Calculated properties

| compound | space group | system | method | net spin on all the B atoms [electrons] | net spin on all the N atoms [electrons] | net spin on all the Ni atoms [electrons] |
|---|---|---|---|---|---|---|
| BN | F-43m | Ni on B's site, charge 0, spin 3/2, about Td symmetry | PBEsol on HSE06 geometries | 0.12 | 1.31 | 1.56 |